With HSE06, we obtain for Zn on Al's site near the interface of amorphous Al2O3 on amorphous InGaZnO4 (5.0 Å into the amorphous Al2O3 from interface 1, at a site bonded to 5 O) (remark: one site in one model; the glass itself may hold the carrier; this method missed its lab check; includes rebonding) a vertical charge transition level above the VBM of amorphous InGaZnO₄ (charge +1 → 0) of 2.52 eV, a reorganisation energy released in charge state 0 after vertical charge transition from +1 of 2.03 eV and a ΔQ between the relaxed geometries of charge states +1 and 0 of 12.4 amu^½ Å. Calculations on N on O's site near the interface of amorphous SiO2 on amorphous InGaZnO4 (2.5 Å into the amorphous InGaZnO4 from interface 1, at a site bonded to 1 Ga + 1 In + 1 Zn) with HSE06 (remark: one site in one model; a metastable level; the glass itself may hold the carrier; this method missed its lab check; includes rebonding) yield a vertical charge transition level above the VBM of amorphous InGaZnO₄ (charge 0 → -1) of 3.39 eV, a reorganisation energy released in charge state -1 after vertical charge transition from 0 of 1.69 eV, a vertical charge transition level above the VBM of amorphous InGaZnO₄ (charge -1 → 0) of 0.50 eV, a reorganisation energy released in charge state 0 after vertical charge transition from -1 of 1.20 eV and a ΔQ between the relaxed geometries of charge states 0 and -1 of 6.7 amu^½ Å. Calculations on oxygen interstitial near the heterointerface of an amorphous HfO₂ film on amorphous InGaZnO₄ (0.8 Å into the amorphous HfO2 from interface 2, bonded to 1 Hf + 1 In + 1 O at charge 0, bonded to 3 Hf + 1 In at charge -2) with HSE06 (remark: one site in one model; a metastable level; not converged with the cell's size; this method missed its lab check; includes rebonding) yield a vertical charge transition level above the VBM of amorphous InGaZnO₄ (charge -2 → -1) of 0.59 eV, a reorganisation energy released in charge state -1 after vertical charge transition from -2 of 1.43 eV and a ΔQ between the relaxed geometries of charge states -1 and -2 of 8.5 amu^½ Å.